According to r2SCAN+rVV10, AgCd2GaTe4 (I-42m) has a formation energy of -0.4 eV atom⁻¹.
At the DFT (r2SCAN) level, tetragonal Ba4HfTi3O12 (I4mm) shows a formation energy of -3.5 eV atom⁻¹.